Calculations on gaseous InMe3(PMe3) (name: trimethyl(trimethylphosphine)indium) with G0W0@ωB97X-D3(BJ)//ωB97X-D3(BJ) (remark: not checked against measurements) yield a BE of occupied level 8 (levels counted from the highest, degeneracies grouped) of 15.6 eV, a BE of occupied level 9 (levels counted from the highest, degeneracies grouped) of 15.9 eV, a BE of occupied level 10 (levels counted from the highest, degeneracies grouped) of 18.4 eV, a BE of occupied level 11 (levels counted from the highest, degeneracies grouped) of 20.5 eV, a BE of occupied level 12 (levels counted from the highest, degeneracies grouped) of 20.9 eV and a BE of occupied level 13 (levels counted from the highest, degeneracies grouped) of 22.3 eV.
With G0W0@ωB97X-D3(BJ)//ωB97X-D3(BJ), we obtain for gaseous ZnEt(OH) (name: ethyl(hydroxo)zinc) (remark: not checked against measurements) a BE of occupied level 8 (levels counted from the highest, degeneracies grouped) of 15.3 eV, a BE of occupied level 9 (levels counted from the highest, degeneracies grouped) of 17.1 eV, a BE of occupied level 10 (levels counted from the highest, degeneracies grouped) of 17.5 eV, a BE of occupied level 11 (levels counted from the highest, degeneracies grouped) of 20.3 eV, a BE of occupied level 12 (levels counted from the highest, degeneracies grouped) of 24.0 eV and a BE of occupied level 13 (levels counted from the highest, degeneracies grouped) of 29.5 eV.
With G0W0@ωB97X-D3(BJ)//ωB97X-D3(BJ), we obtain for gaseous GaMe2(NSi2H6) (name: (disilylamido)dimethylgallium) (remark: not checked against measurements) a BE of occupied level 8 (levels counted from the highest, degeneracies grouped) of 13.2 eV, a BE of occupied level 9 (levels counted from the highest, degeneracies grouped) of 14.1 eV, a BE of occupied level 10 (levels counted from the highest, degeneracies grouped) of 14.2 eV, a BE of occupied level 11 (levels counted from the highest, degeneracies grouped) of 14.8 eV, a BE of occupied level 12 (levels counted from the highest, degeneracies grouped) of 17.1 eV and a BE of occupied level 13 (levels counted from the highest, degeneracies grouped) of 18.1 eV.
Calculations on gaseous SnF3Cl (name: chlorotrifluorotin) with G0W0@ωB97X-D3(BJ)//ωB97X-D3(BJ) (remark: not checked against measurements) yield a BE of occupied level 8 (levels counted from the highest, degeneracies grouped) of 36.7 eV.
With G0W0@ωB97X-D3(BJ)//ωB97X-D3(BJ), we obtain for gaseous SnOI2 (name: diiodooxotin) (remark: not checked against measurements) a BE of occupied level 8 (levels counted from the highest, degeneracies grouped) of 12.4 eV, a BE of occupied level 9 (levels counted from the highest, degeneracies grouped) of 15.6 eV, a BE of occupied level 10 (levels counted from the highest, degeneracies grouped) of 21.9 eV, a BE of occupied level 11 (levels counted from the highest, degeneracies grouped) of 22.4 eV and a BE of occupied level 12 (levels counted from the highest, degeneracies grouped) of 26.7 eV.
With G0W0@ωB97X-D3(BJ)//ωB97X-D3(BJ), we obtain for gaseous SnMe(OMe)3 (name: trimethoxo(methyl)tin) (remark: not checked against measurements) a BE of occupied level 8 (levels counted from the highest, degeneracies grouped) of 15.8 eV, a BE of occupied level 9 (levels counted from the highest, degeneracies grouped) of 17.3 eV, a BE of occupied level 10 (levels counted from the highest, degeneracies grouped) of 21.9 eV, a BE of occupied level 11 (levels counted from the highest, degeneracies grouped) of 23.1 eV and a BE of occupied level 12 (levels counted from the highest, degeneracies grouped) of 30.1 eV.